DFT results

| Compound | Symmetry | System | Theory | Result |
|---|---|---|---|---|
| antiperovskite PbNd3N | - | ISPIN = 1 | DFT (r2SCAN) | enthalpy of formation -1.04 eV per atom |
| monoclinic Cu2Te (copper(I) telluride) | C2/m | - | r²SCAN+rVV10 | V/N 18.8 Å³ per atom |